Calculated properties

Formula  Symmetry  Case  Theory  Remark  Result
tetragonal niobium molybdenum germanide (Nb2MoGe)  P42/mmc  H_i  r2SCAN  in a cell of 8 atoms  binding energy of a single interstitial H atom -0.02 eV; effective volume of one added hydrogen atom 3.3 Å^3
triclinic In14CrGe6S28  P-1  -  r2SCANh  -  volume per atom 22.9 Å3/atom
triclinic Mn2TiSi4O12  P-1  -  r2SCAN+U+rVV10  -  volume per atom 12.1 Å3/atom
cubic intermetallic ScVRu2  Fm-3m  -  r2SCAN, from the Fermi surface  -  average unscreened plasma frequency 3.17 eV
Ba2ZrNbO6  P-6m2  start: r²SCAN  G₀W₀@r2SCAN  -  smallest direct quasiparticle gap from G0W0 on top of r2SCAN 2.48 eV; Eg,dir − Eg (G0W0 on r2SCAN) 0.52 eV
triclinic Na12Nb4O15(O2)  P1  (1-11) face  r2SCAN  -  E_surf 0.43 J/m²
Ca4Mg2Sb2S3  P-3m1  start: r²SCAN  G₀W₀@r2SCAN  -  smallest direct quasiparticle gap from G0W0 on top of r2SCAN 2.71 eV; Eg,dir − Eg (G0W0 on r2SCAN) 0.54 eV
Hf9Mo4P  P63/mmc  (21-30) surface  r2SCAN  -  E_surf 2.20 J/m²
monoclinic palladium iridium oxide (PdIrO4)  P2/m  -  r2SCAN  -  K0 198 GPa
rhombohedral thallium gadolinium selenide (TlGdSe2)  R-3m  V_Se^{×}, Se-rich  r2SCAN  -  formation energy E_f 4.31 eV
rhombohedral GeWSiN4  R3m  C_N  a hydrogen-like model (on r2SCAN+rVV10's band mass)  a hydrogen-like estimate  acceptor transition level of the dopant relative to the valence-band maximum 0.23 eV; ionisation energy of the defect's deepest level with respect to the closer band edge 0.23 eV
cubic intermetallic TiW3  Fm-3m  -  a learned potential, on slabs that it relaxed and DFT didn't  -  Wulff-averaged surface energy from slabs optimized by a machine learning interatomic potential without DFT relaxation 3.59 J/m²; fractional contribution of the dominant facet family to the Wulff surface area, using MLFF-relaxed rather than DFT-relaxed slabs 51 %; Wulff shape flatness (MLIP-relaxed slabs, no DFT relaxation) 1; elongation of the equilibrium crystal shape from slabs relaxed with a machine-learned potential rather than DFT 1; Wulff shape sphericity (MLIP-relaxed slabs, no DFT relaxation) 0.97